Rb2HgPtBr6 (Fm-3m); r²SCAN+rVV10; wavelength of the reflectance dip: 570 nm; reflectance at the dip: 17 %
Sc2Ag3Zn4 (P-3m1); r2SCAN meta-GGA; wavelength of the reflectance dip: 410 nm; reflectance at the dip: 38 %
tetragonal Fe2NiGa (#139); r2SCAN meta-GGA; wavelength of the reflectance dip: 390 nm; reflectance at the dip: 44 %
tetragonal Sr2MgAu3Ge4 (#115); r2SCAN meta-GGA; wavelength of the reflectance dip: 440 nm; reflectance at the dip: 39 %
hexagonal Re6IrPd (#187); r2SCAN meta-GGA; wavelength of the reflectance dip: 530 nm; reflectance at the dip: 54 %
La8Rh3IrAu4 (R-3m); r2SCAN meta-GGA; wavelength of the reflectance dip: 420 nm; reflectance at the dip: 42 %
tetragonal Zn2Ga (#139); r2SCAN meta-GGA; wavelength of the reflectance dip: 660 nm; reflectance at the dip: 65 %
trigonal Ba2Ni4InSn (#164); r2SCAN meta-GGA; wavelength of the reflectance dip: 660 nm; reflectance at the dip: 46 %